Computed values

Compound  Symmetry  Case  Theory  Remark  Result
3C-SiC  F4̄3m, cubic  Co in an interstitial position (Coᵢ), charge state -1, free-carrier scattering neglected, defect concentration 1 × 10²⁰ cm⁻³, T = 300 K, RTA  r²SCAN + T-matrix and Boltzmann transport  this method missed its lab check on dopants that give free carriers; the defect's scattering is probably a little low; may not be converged in the phonon mesh  phonon frequency (below which 50% of the heat is carried) 2.3 THz; phonon mean free path (below which 50% of the heat is carried) 1700 nm
a-InZnO (In:Zn = 1:3)  -  In atom (bonded to 6 O; 3.34 Å from the defect) at an O vacancy with one H 3.4 Å away (charge -1; as H on metal; the missing O was bonded to 3 In and 1 Zn; the metals nearest to the vacant site are In at 1.7 Å, Zn at 2.0 Å, Zn at 2.2 Å, Zn at 2.7 Å and Zn at 3.0 Å)  HSE06 on r²SCAN geometries  such values missed their lab check, which had only other elements; a learned potential made the glass; it may ionize in a larger cell; metals trap two of the electrons, and in HSE06 such forms are almost never as stable as charge +1  quadrupole coupling C_Q of ¹¹⁵In 149 MHz
elementary step NbI₅* → NbI₄* + I* on NbSi₂(101̄2) (Si termination) with N(CH₃)₂ pre-adsorbed at 3.3 per nm²  -  lateral cell area: 1.53 nm²  optB88-vdW//rev-vdW-DF2  the same calculation in rev-vdW-DF2 missed its lab check on clean surfaces' barriers; the barrier may be too high, as the path starts above the reactants' lowest state; the saddle has no imaginary mode on a rigid slab; the surface itself rearranges; the layer rearranges into a higher form than its reference, and a lower one may exist; the search may have missed a lower arrangement of the layer  activation barrier from the adsorbed reactant 0.94 eV; energy of the transition state relative to the gas-phase reactant -1.63 eV; energy of the transition state less that on the clean surface, both relative to the gas 1.61 eV
diamond (C)  -  substitutional Ag dopant (Ag_C), charge +1, spin 1, about C3v symmetry, nucleus: C with 3 C at 1.50 Å and 1 Ag at 1.90 Å, 3.03 Å from the atom with the most spin  DD-PBE0 on HSE06 geometries  -  isotropic ¹³C hyperfine coupling a -4.50 MHz; axial ¹³C hyperfine coupling b (A∥ = a + 2b) -3.66 MHz; net spin on the atom (in its Voronoi cell) -0.051 electrons
gaseous Fe(CO)4(PH3)  -  name: tetracarbonyl(phosphine)iron  binary-encounter-Bethe (BEB) theory on G0W0 levels//ωB97X-D3(BJ)  not checked against measurements  total electron-impact ionization cross section at 50 eV 18.2 Å²; total electron-impact ionization cross section at 70 eV 20.1 Å²; total electron-impact ionization cross section at 100 eV 20.5 Å²; total electron-impact ionization cross section at 200 eV 17.6 Å²; total electron-impact ionization cross section at 500 eV 11.1 Å²; total electron-impact ionization cross section at 1000 eV 6.91 Å²
a-GaZnO (Ga:Zn = 1:5)  -  Zn atom (bonded to 4 O; 3.26 Å from the defect) at an O vacancy holding two H (charge 0; as two H on metals; the missing O was bonded to 4 Zn; nearest metals Zn at 1.6 Å, Zn at 2.1 Å, Zn at 2.1 Å, Zn at 2.7 Å and Zn at 3.5 Å)  r2SCAN meta-GGA  not checked against measurements; a learned potential made the glass; includes a lasting rearrangement of the glass; with the core hole its sign may differ  initial-state Zn 1s binding-energy shift (relative to its element's mean in the defect-free film) -0.13 eV; initial-state Zn 1s binding-energy shift (relative to the same atom without the defect) 0.07 eV
Al(C₂H₅)Cl₂(ads) → AlCl₂(ads) + C₂H₅(ads) on η2-phase CuAl(001), Al/Cu-terminated, Miller indices referred to axes b < c < a  -  -  harmonic transition-state theory on optB88-vdW//rev-vdW-DF2  the same calculation in rev-vdW-DF2 missed its lab check on barriers  log10 of the forward rate constant in s⁻¹ (200 °C) 6.0; log10 of the forward rate constant in s⁻¹ (300 °C) 7.1; log10 of the forward rate constant in s⁻¹ (400 °C) 7.9; log10 of the backward rate constant in s⁻¹ (300 °C, per site at unit coverages) 9.0; log10 of the reaction probability per collision from the gas (300 °C) 0.0
cyclo[CH(O)CH₂CH₂CHCHCH₂CH₂CH]* → cod* + O* on Ir(100)  -  cod: 1,5-cyclooctadiene  optB88-vdW//rev-vdW-DF2  the same calculation in rev-vdW-DF2 missed its lab check  activation barrier from the adsorbed reactant 0.64 eV
interfacial diffusion of B at the Cu(111)/TaN(0001) coincidence interface with Ta-terminated WC-type TaN  -  4:3 heterointerface supercell, azimuthal angle 30°, misfit strain of -0.6% and -0.6% accommodated in TaN  DFT (PBEsol)  the same calculation in r2SCAN missed its lab check; an idealized interface; may depend on the cell's width  activation energy including any defect formation (along [-101]) 0.44 eV; activation energy including any defect formation (along [1-21]) 0.44 eV; activation energy in the easiest direction minus the bulk's -0.54 eV; activation energy in the easiest direction minus the bulk's, plus the segregation energy -1.95 eV
a-SiO₂ at a surface coverage of 4.1 OH/nm²  -  reaction (O)2SiHCl* + H2O → (O)2SiH(OH)* + HCl (co-reactant's ligand exchange; following O-H* + SiHCl3 → O-SiHCl2* + HCl and then O-H* + O-SiHCl2* → (O)2SiHCl* + HCl; the grafted Si is bonded to two O of the surface), lateral cell size 1.45 nm²  r²SCAN+rVV10  one patch of a glass that a learned potential made  highest occupied level of the slab (before the step, relative to vacuum) -8.54 eV; lowest unoccupied level of the slab (before the step, relative to vacuum) -2.08 eV; highest occupied level of the slab (after the step, with any gaseous product gone, relative to vacuum) -8.46 eV; lowest unoccupied level of the slab (after the step, with any gaseous product gone, relative to vacuum) -1.99 eV
GaN  P6₃mc, hexagonal  knocked-on nitrogen atom, 192-atom wurtzite supercell at 0 K, primary knock-on atom bound to 4 Ga, impulse approx. 3° from [112̄0] and 38° from aiming at a bonded neighbour, launch line offset 0.2 Å from the N atom 3.2 Å ahead  r²SCAN molecular dynamics  -  farthest excursion of the struck atom (after a recoil of 11.9 eV) 1.87 Å; farthest excursion of the struck atom (after a recoil of 15.7 eV) 2.79 Å; farthest excursion of the struck atom (after a recoil of 17.2 eV) 3.48 Å
Al₂Sc  Fd3̄m, cubic  free-standing (110) nanofilm (thickness 0.36 nm), conduction along [11̄0] at 300 K, 3 layers of atoms, each face ending in aluminum  RPBE on rescaled r²SCAN geometries  not checked against measurements  ballistic conductance per width (Fermi level shifted by -0.2 eV) 5.43 G₀/nm; ballistic conductance per width (Fermi level shifted by -0.1 eV) 4.80 G₀/nm; ballistic conductance per width (Fermi level shifted by +0.1 eV) 2.89 G₀/nm; ballistic conductance per width (Fermi level shifted by +0.2 eV) 2.38 G₀/nm
pristine Co(0001) slab  -  band of the C-H stretch of CH bonded to two C and Co (2 modes per cell) at the reacting site after the step aniline → NHPh* + H* (aniline dissociates at a bond to H), A_cell = 0.8 nm²  DFT (PBEsol)  such values missed their lab check in r2SCAN+rVV10; the product may have lower forms  harmonic wavenumber (intensity-weighted mean) 3070 cm-1
regular Si atom (as a self-trapping site) near the interface of SiO2 on Si3N4  -  site in the amorphous Si₃N₄ film, 5.4 Å off interface 1, CN = 4 (N)  r2SCAN meta-GGA  one site in one model; the glass itself may hold the carrier; the carrier is trapped on other atoms nearby; the same calculation in HSE06 missed its lab check  transition level above valence band of amorphous Si3N4 (0/-1) 2.56 eV
Hf₀.₅Zr₀.₅O₂ (polar orthorhombic, No. 29) doped with Sc on 6.25% of cation sites and Cl on 3.12% of anion sites  -  stress-free cell, one SQS of composition Hf₁₅Zr₁₅Sc₂O₆₂Cl₂, uniform +P to -P reversal, polar ↔ spacer layers  DFT-LDA  not checked against measurements  energy of the reversed state relative to the start, with the dopants left in place 66.0 meV per formula unit; spontaneous polarization (half the charge switched along c) 52.1 μC/cm²
TiSi(210) slab with one Ge atom substituted at the Ti site 3.1 Å below its Si/Ti-terminated surface  -  unit-cell axes b < c < a, Ge not retained on the lattice site  RPBE on rescaled rev-vdW-DF2 geometries  the same calculation in rev-vdW-DF2 missed its lab check on pure metals  substitution energy (Ge taken from solid Ge, Ti returned to solid Ti) 3.42 eV; segregation energy (from the like site 5.1 Å deep, negative if this site is favored) -0.56 eV